Simulation summary

We ran PBEsol on Ta3Ge (space group P42/n) and found that its bulk modulus K is 214 GPa.

We ran r²SCAN+rVV10 on TiSeS(0001) (space group P3m1, trigonal) and found that its surface energy γ is 0.18 J/m^2.

When Zn$_{2}$BeSe$_{3}$(3 1 2) (space group Imm2, orthorhombic) is calculated with r²SCAN+rVV10, the surface energy γ is 0.59 J/m^2.

When V$_{2}$Mo$_{3}$O$_{14}$ (space group P3, trigonal) is calculated with r²SCAN+rVV10, the cell volume per atom is 15.2 Å³/atom.

We ran r2SCAN on HgGe$_{5}$Si$_{2}$SbAs (space group P3m1, trigonal) and found that its calculated band gap is 0.11 eV.

When Co$_{6}$Ni$_{8}$CuGa(1 1 0) (space group I4/mmm, tetragonal) is calculated with r2SCAN, the surface energy γ is 2.26 J/m^2.

We ran HSE06 on silicon carbide (space group P3m1, trigonal) and found that its calculated direct band gap is 2.77 eV, its mass density is 3.21 g cm⁻³ and its energy relative to competing phases is 64 meV per atom. Experimentally, SiC (3C, F-43m) has a smallest direct gap of 6.0 eV (298 K). Experimentally, SiC (α (hexagonal), P63mc) has a density of 3.21 g/cm³.

We ran r2SCAN on Be$_{6}$RuO$_{8}$ (space group P-42m, tetragonal) and found that its net magnetic moment μ is 0.00 μ_B/atom.

We ran r²SCANh on NdTiNbO$_{6}$ (space group P3, trigonal) (remark: 4f levels left out) and found that its calculated band gap is 4.93 eV.

We ran r²SCAN+rVV10 on NaGaSb$_{4}$ (space group Pc, monoclinic) and found that its net magnetic moment μ is 0.00 μ_B/atom.

We ran fully quasi-harmonic phonons in HSE06 (with r²SCAN's k-mesh correction) on copper germanide (space group P6$_{3}$/mmc, hexagonal) and found that its average linear thermal expansion coefficient at 300 K (HSE06, full QHA) is 23.6 ppm/K.

We ran the Bethe-Salpeter equation (on r²SCAN's bands) on C$_{2}$H$_{6}$B$_{2}$F$_{2}$ (space group P-1, triclinic) (gap: G0W0) and found that its E$_{b}$^BSE (lowest singlet exciton) is 3.386 eV, its splitting between the lowest singlet and the lowest bright exciton is 3324 meV, its E(first non-dark singlet) − E(S$_{1}$) is 0.000 meV and its exciton singlet–triplet splitting is 1029.3 meV.

When MgAl$_{2}$Ti$_{3}$O$_{10}$ (space group Cm, monoclinic) is calculated with HSE06, the calculated direct band gap is 4.47 eV.

We ran r2SCAN on HfTiN2 (space group P4/mmm) and found that its formation energy per atom is -1.89 eV/atom.

When Ti$_{2}$MoC$_{2}$O (space group P6$_{3}$/mmc, hexagonal) is calculated with PBEsol, the formation energy per atom is -1.24 eV/atom.

We ran Boltzmann equation in r²SCAN+U on infinite-layer CaCuO$_{2}$ (temperature: 300) and found that its average phonon linewidth-to-frequency ratio at 300 K from the Boltzmann transport equation with r2SCAN+U is 3.11 % and its proportion of κ$_{lat}$ due to intermode phonon tunnelling at 300 K (Boltzmann transport, r²SCAN+U) is 4.05 %.